crystal & symmetry & case & theory & result \\
\hline
WMoSSe3 & P3m1 & -2.25% biaxial strain in the (0001) plane & PBE+D3(BJ) & cell length a 3.172 Å; cell parameter along the c axis 12.71 Å; ρ 8.225 g/cm³; nearest-neighbor distance averaged over all atoms 2.477 Å; minimum first-shell coordination distance d_min of W 2.404 Å; distance from tungsten to the furthest atom in its first coordination sphere 2.526 Å \\
YIn2Ga9N12 & P1 & - & PBE & cell length a 6.323 Å; unit-cell parameter b 6.677 Å; cell parameter along the c axis 8.539 Å; ρ 5.957 g/cm³; nearest-neighbor distance averaged over all atoms 1.986 Å; minimum first-shell coordination distance d_min of In 2.106 Å \\